First-principles data

| crystal | symmetry | case | functional | remark | result |
|---|---|---|---|---|---|
| hafnium metal | P6₃/mmc, No. 194 | Rh dissolved | PBEsol on r²SCAN geometries | the same calculation in r2SCAN missed its lab check | Q_int (equilibrium, from the most stable site) 1.83 eV |
| titanium(III) nitride | Fm3̄m, No. 225 | Re dissolved, rich limits set by the pure elements or spontaneous vacancies, ignoring other compounds | optB86b-vdW on r²SCAN geometries | not checked against measurements | equilibrium interstitial diffusion activation energy Q in the Ti-rich limit, measured from its lowest-energy site 8.45 eV; equilibrium interstitial diffusion activation energy Q in the N-rich limit, measured from its lowest-energy site 10.96 eV |
| tungsten silicide | I4/mmm, No. 139 | Os dissolved, rich limits set by the pure elements or spontaneous vacancies, ignoring other compounds | RPBE on r²SCAN geometries | not checked against measurements; may not be converged with the cell's size; this route is in doubt | equilibrium interstitial diffusion activation energy Q in the W-rich limit, measured from its lowest-energy site 7.80 eV; equilibrium interstitial diffusion activation energy Q in the Si-rich limit, measured from its lowest-energy site 8.71 eV |
| Ta₄N₅ | I4/m, No. 87 | Zr dissolved, rich limits set by the pure elements or spontaneous vacancies, ignoring other compounds | RPBE on r²SCAN geometries | not checked against measurements | equilibrium interstitial diffusion activation energy Q in the Ta-rich limit, measured from its lowest-energy site 5.97 eV; equilibrium interstitial diffusion activation energy Q in the N-rich limit, measured from its lowest-energy site 7.74 eV |
| titanium disilicide | Cmcm, No. 63 | Ga dissolved, rich limits set by the pure elements or spontaneous vacancies, ignoring other compounds | RPBE on r²SCAN geometries | not checked against measurements | equilibrium interstitial diffusion activation energy Q in the Ti-rich limit, measured from its lowest-energy site 5.78 eV; equilibrium interstitial diffusion activation energy Q in the Si-rich limit, measured from its lowest-energy site 5.09 eV |
| hafnium(III) nitride | Fm3̄m, No. 225 | Ir dissolved, rich limits set by the pure elements or spontaneous vacancies, ignoring other compounds | DFT-r2SCAN | not checked against measurements | equilibrium interstitial diffusion activation energy Q in the Hf-rich limit, measured from its lowest-energy site 7.21 eV; equilibrium interstitial diffusion activation energy Q in the N-rich limit, measured from its lowest-energy site 7.07 eV |
| tungsten mononitride | Pm3̄m, No. 221 | Ga dissolved, rich limits set by the pure elements or spontaneous vacancies, ignoring other compounds | DFT-r2SCAN | not checked against measurements | equilibrium interstitial diffusion activation energy Q in the W-rich limit, measured from its lowest-energy site 5.63 eV; equilibrium interstitial diffusion activation energy Q in the N-rich limit, measured from its lowest-energy site 5.63 eV |
| NbN | P-6m2 | dissolved Pt, rich limits set by the pure elements or spontaneous vacancies, ignoring other compounds | optB86b-vdW on r²SCAN geometries | not checked against measurements | equilibrium interstitial diffusion activation energy Q in the Nb-rich limit, measured from its lowest-energy site 9.04 eV; equilibrium interstitial diffusion activation energy Q in the N-rich limit, measured from its lowest-energy site 11.71 eV |